Calculated properties

[r²SCAN] S on a Sc site at the Σ3 (112)[1-10] symmetric tilt grain boundary of L1_2-ordered Al₃Sc, solute on the Sc site 1.6 Å away from the interface plane, boundary area of 1.64 nm² per solute atom (remark: not checked against measurements; the solute relaxes over 1 Å off that site): ΔE_seg from a substitutional site in bulk Al₃Sc (negative = attractive) = -0.61 eV